Computed values

We ran rev-vdW-DF2 on HfTiSSe2Te [Pm] and found that its electronic density of states near the Fermi level (within about 0.4 eV) is 0.311 states/eV per atom and its excess enthalpy over a mechanical mixture of Pm Hf2SSe2Te and Pm Ti2SSe2Te is 3.761 meV/atom. When Y4GaTeSe2 [P2/m] is calculated with rMS-RPBEl, the electronic density of states near the Fermi level (within about 0.4 eV) is 0.368 states/eV per atom. When neutral Au_i in Pd-Au-Al compound PdAu3Al [C2/m] (30-atom cell) is calculated with HSE06, the electronic density of states near the Fermi level (within about 0.4 eV) is 0.247 states/eV per atom. We ran HSEsol on Nb2WSi3Ge3 [C2] and found that its electronic density of states near the Fermi level (within about 0.4 eV) is 0.228 states/eV per atom, its Hill shear modulus is 155.7 GPa, its isotropic Young's modulus in the Voigt–Reuss–Hill (VRH) scheme is 371.1 GPa, its maximum zone-centre vibrational frequency of the computational cell is 388.7 cm^-1, its νH is 0.191 and its polycrystalline longitudinal sound velocity is 6.918 km/s. When Y6N5F [C2/m] is calculated with AM05, the electronic density of states near the Fermi level (within about 0.4 eV) is 0.207 states/eV per atom. We ran LAK on neutral V_Sc in Mg-Sc-Zn compound Mg2ScZn [F-43m] (32-atom cell) and found that its electronic density of states near the Fermi level (within about 0.4 eV) is 0.423 states/eV per atom. When neutral V_Cu (next to 10 Zn) in Mg-Cu-Zn compound MgCu3Zn9 [P-1] (26-atom cell) is calculated with HSEsol, the electronic density of states near the Fermi level (within about 0.4 eV) is 0.214 states/eV per atom. We ran vdW-DF on the Nb-Au compound Nb3Au2 [I4/mmm] and found that its electronic density of states near the Fermi level (within about 0.4 eV) is 0.670 states/eV per atom.